First-principles data

KPbSeI (space group #160) | DFT (PBEsol) | lowest Γ-point phonon frequency excluding acoustic modes (imaginary reported as negative): 52.82 cm-1 | average electronic part of the relative permittivity: 6.059 | average lattice thermal conductivity at 300 K: 1.159 W m⁻¹ K⁻¹ | phonon thermal conductivity perpendicular to the c-axis at 300 K: 1.294 W m⁻¹ K⁻¹ | lattice contribution to the c-axis thermal conductivity at 300 K: 0.888 W m⁻¹ K⁻¹ | κl,avg (300 K, no isotope scattering): 1.161 W m⁻¹ K⁻¹
D019 Fe₃Sn | SevenNet-0 (machine-learned potential) | lowest Γ-point phonon frequency excluding acoustic modes (imaginary reported as negative): 71.37 cm-1
LaAuAl (space group #189) | DFT (PBEsol) | resistivity ρ at 300 K: 65.4 micro-ohm cm
lead(II) sulfide (space group #11), at 1.5 GPa | PET-OMAD-S (machine-learned potential) | lowest Γ-point phonon frequency excluding acoustic modes (imaginary reported as negative): 33.92 cm-1
BaSrMgAs₂ (space group #36), at 1.5 GPa | r2SCAN meta-GGA | lowest Γ-point phonon frequency excluding acoustic modes (imaginary reported as negative): 66.13 cm-1 | average electronic part of the relative permittivity: 7.793 | long-wavelength refractive index n∞ averaged over polarisation directions: 2.792
Zr₃AlC (space group #221) | DFT (PBEsol) | incompressibility: 145 GPa
Ba2LaTaO6 (space group C2/m) | r2SCAN meta-GGA | enthalpy of formation: -3.38 eV per atom
B₂NAs (space group #122) | HSE06 hybrid DFT | calculated lowest direct bandgap: 3.055 eV
SrPdCl₆ (space group #166) | DFT (PBEsol) | C44: 14.95 GPa
YGdAl₄ (space group #216) | SOGGA | lowest Γ-point phonon frequency excluding acoustic modes (imaginary reported as negative): 136.8 cm-1
Sc₂ZrAl₆ (space group #191) | DFT (PBEsol) | incompressibility: 97 GPa
LiCdCl₃ (space group #221) | r2SCAN meta-GGA | CBM effective mass: 0.28 m_0
RuGe2 (space group C2/m) | r²SCAN+rVV10 | electronic density of states near the Fermi level (within about 0.2 eV): 0.176 states/eV per atom
Hf₃TiCN₃ (space group #71) | PET-MAD-S 1.6 (machine-learned potential) | enthalpy of formation: -1.76 eV per atom
fergusonite LaNbO4 (space group C2/c), +1.6% uniaxial strain along [001] | r2SCAN meta-GGA | longest Nb–neighbour distance in the first coordination sphere: 1.885 Å | avg. transverse strain εT: -0.334 %
SrCo₂Al₃ (space group #191) | DFT (PBEsol) (remark: without LO-TO splitting) | highest phonon wavenumber at q = 0 (without LO–TO splitting): 404 cm-1